[HSE] BaMg(CO3)2 (barium magnesium carbonate) (space group R-3c): theoretical VBM–CBM gap = 6.28 eV
[an optimally tuned hybrid with spin-orbit coupling] ordered InSe0.5S0.5 (space group P3m1): theoretical VBM–CBM gap = 1.31 eV
[PBE0] Ba4CaPdSi8B4O28 (space group Fmm2): theoretical VBM–CBM gap = 5.05 eV
[HSE] InB3O6 (space group C2): theoretical VBM–CBM gap = 5.27 eV